Calculated properties

crystal; symmetry; system; method; remark; result
Pt3AgCu8; Pmmm; Fe substituting for Pt (next to 12 Cu), 1 in 12; r2SCAN+rVV10; -; "electronic DOS in a window of about ±0.4 eV centered on the Fermi energy 0.407 states/eV per atom; spin polarization near the Fermi level -14.69 %; M_tot per cell 3.693 μB; max. atomic spin moment ms 3.245 μB"
La3Pt2In3; P-62m; La-site Ca (Ca_La), 1 in every 9 substituted; optB88-vdW; -; electronic DOS in a window of about ±0.4 eV centered on the Fermi energy 0.642 states/eV per atom
NbCr2Pd9; P4/mmm; neutral Pd vacancy (site 3 of 4), 48-atom cell; DFT-r2SCAN; -; "electronic DOS in a window of about ±0.4 eV centered on the Fermi energy 0.791 states/eV per atom; spin polarization near the Fermi level 46.39 %; M_tot per cell 26.87 μB; max. atomic spin moment ms 3.537 μB"
WMoSTe3; Pm; -; r2SCAN+rVV10; -; electronic DOS in a window of about ±0.4 eV centered on the Fermi energy 0.280 states/eV per atom
Mn5B3; Fmmm; neutral B vacancy (V_B) (10-fold site), 32-atom host supercell; DFT-r2SCAN; -; "electronic DOS in a window of about ±0.4 eV centered on the Fermi energy 0.499 states/eV per atom; spin polarization near the Fermi level 18.04 %; M_tot per cell 35.96 μB; max. atomic spin moment ms 2.524 μB"
LaRh4Sn6; I-42m; Sn-site Pb (Pb_Sn) (site 1 of 2), 1 in every 18 substituted; mTASK; -; electronic DOS in a window of about ±0.4 eV centered on the Fermi energy 0.357 states/eV per atom
Mg4RhCu3; P4/mmm; Fe substituting for Rh, 1 in 4; DFT-PBEsol; -; "electronic DOS in a window of about ±0.4 eV centered on the Fermi energy 0.439 states/eV per atom; spin polarization near the Fermi level -14.18 %; M_tot per cell 2.389 μB; max. atomic spin moment ms 2.327 μB"
Ba2Pt3Zn6; P31m; -; DFT (LDA); -; electronic DOS in a window of about ±0.4 eV centered on the Fermi energy 0.379 states/eV per atom
Sr5Ir3O12; P-62m; Ir-site Mo (Mo_Ir), 1 in every 6 substituted; DFT-PBEsol; doubtful: the cells may be in different spin or electronic states, so their differences needn't come from the stated change; electronic DOS in a window of about ±0.4 eV centered on the Fermi energy 0.413 states/eV per atom
La6As2SeS3; C2/m; neutral antisite S on the As sublattice (S_As), 36-atom host supercell; DFT-r2SCAN; -; electronic DOS in a window of about ±0.4 eV centered on the Fermi energy 0.479 states/eV per atom
Mg5Zn3; C2/m; -; LDA (VWN); doubtful; electronic DOS in a window of about ±0.4 eV centered on the Fermi energy 0.325 states/eV per atom
Sc3ZnO; Pm-3m; neutral Sc vacancy (V_Sc), 40-atom host supercell; DFT (LDA); -; electronic DOS in a window of about ±0.4 eV centered on the Fermi energy 0.600 states/eV per atom
fcc Rh; -; substitutional vanadium, V doping level: 3.7%; DFT-HSE06; -; electronic DOS in a window of about ±0.4 eV centered on the Fermi energy 0.830 states/eV per atom
Y2TaPt4Ge3; C222; -; mBEEF; -; electronic DOS in a window of about ±0.4 eV centered on the Fermi energy 0.533 states/eV per atom
Ta2NbW5; P-4m2; Nb-site Sc (Sc_Nb), 1 in every 4 substituted; DFT-HSE06; -; electronic DOS in a window of about ±0.4 eV centered on the Fermi energy 0.526 states/eV per atom
FeCoSi; Pnma; Si-site Ga (Ga_Si), Ga doping level: 25%; DFT-HSE06; -; "electronic DOS in a window of about ±0.4 eV centered on the Fermi energy 0.208 states/eV per atom; spin polarization near the Fermi level -5.39 %; M_tot per cell 17.43 μB; max. atomic spin moment ms 3.192 μB"
LiSr3Ru2O9; P-3; Sr-site Ca (Ca_Sr) (site 1 of 2), 1 in every 9 substituted; HSEsol; -; electronic DOS in a window of about ±0.4 eV centered on the Fermi energy 0.414 states/eV per atom
V4Cr3Ru; Pmmm; neutral O interstitial (O_i), 32-atom host supercell; DFT-r2SCAN; -; electronic DOS in a window of about ±0.4 eV centered on the Fermi energy 0.628 states/eV per atom
CaTi2O4; Cmcm; O-site Cl (Cl_O) (next to 2 Ca and 3 Ti), 1 in every 24 substituted; DFT-HSE06; -; electronic DOS in a window of about ±0.4 eV centered on the Fermi energy 0.119 states/eV per atom
Y5SiSe4; I4/m; neutral native Se interstitial (Se_i), 30-atom host supercell; DFT-HSE06; -; electronic DOS in a window of about ±0.4 eV centered on the Fermi energy 0.303 states/eV per atom
CoNi5PdSb; I212121; -; DFT-PBEsol; -; "electronic DOS in a window of about ±0.4 eV centered on the Fermi energy 1.167 states/eV per atom; spin polarization near the Fermi level -56.55 %; max. atomic spin moment ms 1.881 μB; ΔH_mix relative to CoNi6Sb (P4/mmm) and CoPd6Sb (P4/mmm) 21.30 meV per atom"
La5Ge2Sb; Fmmm; neutral Sb vacancy (V_Sb), 32-atom host supercell; DFT-r2SCAN; -; electronic DOS in a window of about ±0.4 eV centered on the Fermi energy 1.041 states/eV per atom
V3C; Cmcm; -; DFT-PBEsol; -; electronic DOS in a window of about ±0.4 eV centered on the Fermi energy 0.576 states/eV per atom
Ta3WS7Se; Cm; S-site N (N_S) (site 6 of 7), 1 in every 21 substituted; HSE03; -; electronic DOS in a window of about ±0.4 eV centered on the Fermi energy 0.381 states/eV per atom
Ta5In; C2/m; Zr substituting for Ta (site 1 of 3), 1 in 20; DFT-r2SCAN; -; electronic DOS in a window of about ±0.4 eV centered on the Fermi energy 0.807 states/eV per atom
ZrNb2Ti3Ge2Si; Amm2; -; MS-B86bl; -; electronic DOS in a window of about ±0.4 eV centered on the Fermi energy 0.526 states/eV per atom
Sc2Ni6B; Fm-3m; B-site Ga (Ga_B), 1 in every 4 substituted; DFT (LDA); doubtful: the average over energy may be far from the value at the Fermi level itself, and can even change the other way; electronic DOS in a window of about ±0.4 eV centered on the Fermi energy 0.505 states/eV per atom
Ti6CSb2; P-62m; C-site Cl (Cl_C), 1 in every 6 substituted; DFT-PBEsol; -; electronic DOS in a window of about ±0.4 eV centered on the Fermi energy 0.905 states/eV per atom
W2Ir9Pt; P4/mmm; neutral Pt vacancy (V_Pt), 48-atom host supercell; DFT-PBEsol; -; electronic DOS in a window of about ±0.4 eV centered on the Fermi energy 0.676 states/eV per atom
ZrIrSn; P-62c; -; DFT-r2SCAN; -; electronic DOS in a window of about ±0.4 eV centered on the Fermi energy 0.332 states/eV per atom
CaCu2Al2; I4/mmm; -; DFT-PBEsol; -; electronic DOS in a window of about ±0.4 eV centered on the Fermi energy 0.473 states/eV per atom
Pd3In; Pm-3m; -; SCAN; -; electronic DOS in a window of about ±0.4 eV centered on the Fermi energy 0.721 states/eV per atom